Calculated properties

crystal  system  method  remark  result
free-standing (001) slab of polar orthorhombic (Pca21) HfO₂ with 2 cation layers  c-axis polarization, per 26 Å² cell: 1 extra OH⁻ on the positive side, 1 extra H⁺ on the negative side  HSE06 on r2SCAN+rVV10 geometries  not checked against measurements; sensitive to the arrangement of H; the k-mesh can miss a band edge  χ (bulk CBM, P⁺ surface) 1.59 eV; electron affinity from the bulk CBM at the negative polar surface 1.29 eV
slab model of the orthorhombic Pbcn Hf₀.₅Zr₀.₅O₂ (010) surface (free-standing, 6 cation layers)  indices in the a, b, c = 4.9, 5.7, 5.2 Å setting, Hf/Zr alternating plane by plane, adsorbate-free  one-shot HSE06 on r2SCAN+rVV10 orbitals and geometries  not checked against measurements; the k-mesh can miss a band edge  electron affinity (E_vac − bulk E_C), higher-E_vac face 2.37 eV; electron affinity (EA) based on the bulk conduction band edge, on the side where the vacuum level is lower 2.05 eV
vacuum-separated ZrO₂ (100) slab containing 6 cation layers and constructed from the monoclinic structure (space group P21/c)  2 added O (peroxo) per side per 28 Å² cell  one-shot HSE06 on r2SCAN+rVV10 orbitals and geometries  not checked against measurements; the k-mesh can miss a band edge  mean electron affinity χ of the two faces, referenced to the bulk conduction band minimum 4.54 eV